Computed values

Hg substituting for Ga (site 1 of 3) in In3Ga3Al2P8 in Pm (1 in 6) was studied in vdW-DF3-opt1, where its calculated widest gap near the Fermi level equals 0.675 eV and its calculated gap between filled and empty levels equals 0.000 eV.
Within HSE06+D3, PdSe6I2 in P-1 is found to have a calculated smallest direct gap of 1.640 eV.
A copper atom occupying an aluminum lattice site (11-fold site) in δ-Pd2Al3 (doped with 16.7% copper) was studied in PBEsol, where its density of states within about 0.4 eV of the Fermi level equals 0.351 states/eV per atom.
The (100) surface plane of Cs2SnCl2At2 in No. 139 (film thickness 13.9 Å) was studied in r2SCAN, where its ionization energy equals 4.79 eV.
Within PET-OMat-S (machine-learned potential), the (010) surface plane of Rh2O3(II) (film thickness 10.3 Å) is found to have a surface energy of 1.45 J/m2.
Within optB88-vdW, W2C in No. 60 is found to have a density of states within about 0.4 eV of the Fermi level of 0.504 states/eV per atom.
Ge substituting for Sn in ZrAgZnSn in Pmmm (1 in 8) was studied in r2SCAN, where its lattice constant a equals 4.090 Å, its lattice constant b equals 4.194 Å, its lattice constant c equals 4.402 Å, its mean distance from the doped site to its 12 nearest neighbours equals 2.957 Å and its change in volume per atom equals -1.046 %.
Within OFR2, TaRu3Ge2 in No. 123 is found to have a density of states within about 0.2 eV of the Fermi level of 0.569 states/eV per atom.
I substituting for Cl (site 2 of 3) in TiN3Cl3 in P-1 (1 in 12) was studied in HSE06+D3(BJ), where its calculated widest gap near the Fermi level equals 2.853 eV and its calculated gap between filled and empty levels equals 2.853 eV.
The (100) surface plane of W2P3 in No. 12 (film thickness 10.4 Å) was studied in vdW-DF, where its work function equals 5.39 eV.
Within HSE06, a molybdenum atom occupying a niobium lattice site in Ta4NbCN4 in No. 156 (substitution level 1/4) is found to have a density of states within about 0.4 eV of the Fermi level of 0.214 states/eV per atom.
Li substituting for Ni (next to 4 Fe, 4 Ni and 4 Pt) in Fe3CoPtNi3 in P4mm (1 in 12) was studied in r2SCAN, where its substitution energy equals -0.18 eV.